DFT results

Ti2HfCN2 (space group I4/mmm, #139), neutral V(Ti), 30-atom supercell, elemental reference states
functional: PET-OMat-S (machine-learned potential)
ΔEf: 3.82 eV

AlBN2 (space group P3m1, #156), neutral B(Al), 36-atom supercell, elemental reference states
functional: DFT (PBEsol)
remark: doubtful
ΔEf: -0.02 eV

W2SSe3 (space group Pmn21, #31), neutral V(Se) (site 3 of 3), 24-atom supercell, elemental reference states
functional: SevenNet-l3i5+D3(BJ) (machine-learned potential)
ΔEf: 2.61 eV

Al2TeSe (space group R3m, #160), neutral Se(Te), 52-atom supercell, elemental reference states
functional: DFT (LDA)
remark: doubtful: it includes the strain energy of another functional's geometry
ΔEf: -0.77 eV

In6As5Sb (space group Pm, #6), neutral V(In) (site 3 of 6), 24-atom supercell, elemental reference states
functional: DFT (r2SCAN)
remark: doubtful
ΔEf: 3.69 eV

C (space group R-3m), neutral C vacancy (site 2 of 2), 36-atom cell, from the pure elements
functional: PET-OMat-S (machine-learned potential)
remark: doubtful: it includes the strain energy of another functional's geometry
ΔEf: 7.44 eV

HfSSe (space group P3m1, #156), neutral V(S) (site 2 of 3), 36-atom supercell, elemental reference states
functional: DFT (LDA)
remark: doubtful: it includes the strain energy of another functional's geometry
ΔEf: 4.60 eV

CdZnSSe (space group Pmc21, #26), neutral S(Se), 32-atom supercell, elemental reference states
functional: PET-OMat-S (machine-learned potential)
ΔEf: -0.14 eV

PbCd4S5 (space group C2/m, #12), neutral V(S) (next to 6 Cd), 30-atom supercell, elemental reference states
functional: DFT (PBEsol)
ΔEf: 2.86 eV

Fe2Ni (space group Immm, #71), neutral N(i), 27-atom cell, Fe-rich growth conditions
functional: DFT (r2SCAN)
remark: doubtful: it includes the strain energy of another functional's geometry
ΔEf: 0.93 eV

Ge15Si (space group Pm, #6), neutral Si(Ge) (site 8 of 15), 32-atom cell, Si-rich growth conditions
functional: DFT (PBEsol)
remark: doubtful
ΔEf: 0.09 eV

InGaAlSb3 (space group P3m1, #156), neutral Sb(i), 24-atom supercell, elemental reference states
functional: DFT (LDA)
remark: doubtful: it includes the strain energy of another functional's geometry
ΔEf: 2.31 eV

TaNb2N3 (space group P-6m2), neutral Nb vacancy, 24-atom cell, from the pure elements
functional: DFT (LDA)
ΔEf: 4.30 eV

GaAl3N4 (space group Cm, #8), neutral V(N) (site 1 of 4), -2.25% biaxial strain in the (001) plane ({10-11} of the parent hexagonal lattice), 32-atom supercell, relative to the pure elements
functional: SevenNet-0 (machine-learned potential)
ΔEf: 6.21 eV

GaSc5N6 (space group P-6m2, #187), neutral V(Sc) (site 3 of 3), 36-atom supercell, elemental reference states
functional: optB88-vdW
remark: doubtful: it includes the strain energy of another functional's geometry
ΔEf: 10.08 eV

Ga2AlP2As (space group Imm2), neutral As-on-Ga antisite (next to 4 P), 30-atom cell, from the pure elements
functional: DFT (LDA)
remark: doubtful: it includes the strain energy of another functional's geometry
ΔEf: 2.25 eV